Calculated properties

Q: What does HSE06 + spin-orbit coupling give for valence-band holes in YAg₃P₂S₈ (C2/c, #15)?
A: The maximum power factor divided by relaxation time at 300 K is 7.6 ×10¹⁰ W/(m K² s), the maximum power factor divided by relaxation time at 600 K is 9.8 ×10¹⁰ W/(m K² s) and the maximum power factor divided by relaxation time at 900 K is 13 ×10¹⁰ W/(m K² s).

Task: estimate the HSE06 + spin-orbit coupling result for conduction electrons in Ba₃Lu₂O₆ (I4/mmm, #139).
Answer: maximum power factor divided by relaxation time at 300 K 5.6 ×10¹⁰ W/(m K² s), maximum power factor divided by relaxation time at 600 K 11 ×10¹⁰ W/(m K² s) and maximum power factor divided by relaxation time at 900 K 17 ×10¹⁰ W/(m K² s)

Task: estimate the HSE06 + spin-orbit coupling result for electrons in MgTe (F-43m).
Answer: max. power factor/τ (Seebeck magnitude ≥ 100 μV/K, T = 300 K) 1.8 ×10¹⁰ W/(m K² s), max. power factor/τ (Seebeck magnitude ≥ 100 μV/K, T = 600 K) 23 ×10¹⁰ W/(m K² s) and max. power factor/τ (Seebeck magnitude ≥ 100 μV/K, T = 900 K) 49 ×10¹⁰ W/(m K² s)

Task: estimate the HSE06 + spin-orbit coupling result for electrons in Ge2As2Te5 (P-3m1).
Answer: maximum power factor divided by relaxation time at 300 K 27 ×10¹⁰ W/(m K² s), maximum power factor divided by relaxation time at 600 K 78 ×10¹⁰ W/(m K² s) and maximum power factor divided by relaxation time at 900 K 120 ×10¹⁰ W/(m K² s)

Q: What does r2SCAN + spin-orbit coupling give for holes in AgGaSiO4 (I-4) (remark: The holes are so heavy that they may hop rather than move in bands, which the calculation assumes)?
A: The maximum power factor divided by relaxation time at 300 K is 18 ×10¹⁰ W/(m K² s), the maximum power factor divided by relaxation time at 600 K is 20 ×10¹⁰ W/(m K² s) and the maximum power factor divided by relaxation time at 900 K is 17 ×10¹⁰ W/(m K² s).

Task: estimate the HSE06 + spin-orbit coupling result for conduction electrons in B2 RhAl (Pm-3m, #221).
Answer: maximum power factor divided by relaxation time at 300 K 0.60 ×10¹⁰ W/(m K² s), maximum power factor divided by relaxation time at 600 K 2.4 ×10¹⁰ W/(m K² s) and maximum power factor divided by relaxation time at 900 K 6.4 ×10¹⁰ W/(m K² s)

Q: What does r2SCAN + spin-orbit coupling give for conduction electrons in LuBiO₄ (P2/c, #13) (remark: The undoped crystal's own electrons and holes change the coefficient by 10 μV/K or more up to 10¹⁸ per cm³ at 900 K, and the second set's often at heavier doping and lower temperature too. Those values hang on the gap, and on giving electrons and holes the same relaxation time. r2SCAN usually makes a gap too narrow. HSE06 gives these bands a gap of 2.06 eV)?
A: The maximum power factor divided by relaxation time at 300 K is 2.3 ×10¹⁰ W/(m K² s), the maximum power factor divided by relaxation time at 600 K is 6.3 ×10¹⁰ W/(m K² s) and the maximum power factor divided by relaxation time at 900 K is 11 ×10¹⁰ W/(m K² s).

Q: What does r2SCAN + spin-orbit coupling give for electrons in Ba3CaBi2O9 (P-3m1) (remark: The undoped crystal's own electrons and holes change the coefficient by 10 μV/K or more up to 10¹⁸ per cm³ at 600 K and up to 10¹⁹ at 900 K, and the second set's often at heavier doping and lower temperature too. Those values hang on the gap, and on giving electrons and holes the same relaxation time. r2SCAN usually makes a gap too narrow. HSE06 gives these bands a gap of 1.38 eV)?
A: The maximum power factor divided by relaxation time at 300 K is 2.0 ×10¹⁰ W/(m K² s), the maximum power factor divided by relaxation time at 600 K is 5.4 ×10¹⁰ W/(m K² s) and the maximum power factor divided by relaxation time at 900 K is 9.8 ×10¹⁰ W/(m K² s).

Task: estimate the HSE06 + spin-orbit coupling result for conduction electrons in HfSnO₃ (R-3, #148).
Answer: maximum power factor divided by relaxation time at 300 K 24 ×10¹⁰ W/(m K² s), maximum power factor divided by relaxation time at 600 K 43 ×10¹⁰ W/(m K² s) and maximum power factor divided by relaxation time at 900 K 56 ×10¹⁰ W/(m K² s)

Q: What does HSE06 + spin-orbit coupling give for electrons in MgHg2CdSe4 (I-42m)?
A: The maximum power factor divided by relaxation time at 300 K is 1.2 ×10¹⁰ W/(m K² s), the maximum power factor divided by relaxation time at 600 K is 3.4 ×10¹⁰ W/(m K² s) and the maximum power factor divided by relaxation time at 900 K is 6.1 ×10¹⁰ W/(m K² s).

Q: What does r2SCAN + spin-orbit coupling give for conduction electrons in BaAg₂O₄ (I4₁/a, #88) (remark: The undoped crystal's own electrons and holes change the coefficient by 10 μV/K or more up to 10¹⁹ per cm³ at 900 K, and the second set's often at heavier doping and lower temperature too. Those values hang on the gap, and on giving electrons and holes the same relaxation time. r2SCAN usually makes a gap too narrow. HSE06 gives these bands a gap of 2.45 eV; The electrons are so heavy that they may hop rather than move in bands, which the calculation assumes)?
A: The maximum power factor divided by relaxation time at 300 K is 8.6 ×10¹⁰ W/(m K² s), the maximum power factor divided by relaxation time at 600 K is 11 ×10¹⁰ W/(m K² s) and the maximum power factor divided by relaxation time at 900 K is 14 ×10¹⁰ W/(m K² s).

Q: What does HSE06 + spin-orbit coupling give for conduction electrons in Al₅Sb₃Te₃ (Pmm2, #25)?
A: The max. power factor/τ (Seebeck magnitude ≥ 100 μV/K, T = 300 K) is 14 ×10¹⁰ W/(m K² s).

Task: estimate the r2SCAN + spin-orbit coupling result for valence-band holes in antiperovskite Ca₃SnO (remark: The undoped crystal's own electrons and holes change the coefficient by 10 μV/K or more up to 10¹⁸ per cm³ at 300 K, up to 10¹⁹ at 600 K and up to 10¹⁹ at 900 K, and the second set's often at heavier doping and lower temperature too. Those values hang on the gap, and on giving electrons and holes the same relaxation time. r2SCAN usually makes a gap too narrow. HSE06 gives these bands a gap of 0.23 eV).
Answer: max. power factor/τ (Seebeck magnitude ≥ 100 μV/K, T = 300 K) 2.0 ×10¹⁰ W/(m K² s), max. power factor/τ (Seebeck magnitude ≥ 100 μV/K, T = 600 K) 9.2 ×10¹⁰ W/(m K² s) and max. power factor/τ (Seebeck magnitude ≥ 100 μV/K, T = 900 K) 25 ×10¹⁰ W/(m K² s)

Q: What does HSE06 + spin-orbit coupling give for holes in AgZn2InS4 (I-42m)?
A: The maximum power factor divided by relaxation time at 300 K is 16 ×10¹⁰ W/(m K² s), the maximum power factor divided by relaxation time at 600 K is 49 ×10¹⁰ W/(m K² s) and the maximum power factor divided by relaxation time at 900 K is 76 ×10¹⁰ W/(m K² s).

Q: What does r2SCAN + spin-orbit coupling give for holes in Ba3As2P (P-62m) (remark: The undoped crystal's own electrons and holes change the coefficient by 10 μV/K or more up to 10¹⁸ per cm³ at 600 K and up to 10²⁰ at 900 K, and the second set's often at heavier doping and lower temperature too. Those values, of which some even have their sign reversed, hang on the gap, and on giving electrons and holes the same relaxation time. r2SCAN usually makes a gap too narrow. HSE06 gives these bands a gap of 0.91 eV)?
A: The max. power factor/τ (Seebeck magnitude ≥ 100 μV/K, T = 300 K) is 6.1 ×10¹⁰ W/(m K² s).

Task: estimate the r2SCAN + spin-orbit coupling result for valence-band holes in SrPd (Cmcm, #63) (remark: The undoped crystal's own electrons and holes change the coefficient by 10 μV/K or more up to 10²¹ per cm³ at 300 K, up to 10²¹ at 600 K and up to 10²¹ at 900 K, and the second set's often at heavier doping and lower temperature too. Those values, of which some even have their sign reversed, hang on the overlap, and on giving electrons and holes the same relaxation time).
Answer: maximum power factor divided by relaxation time at 300 K 9.8 ×10¹⁰ W/(m K² s), maximum power factor divided by relaxation time at 600 K 16 ×10¹⁰ W/(m K² s) and maximum power factor divided by relaxation time at 900 K 10 ×10¹⁰ W/(m K² s)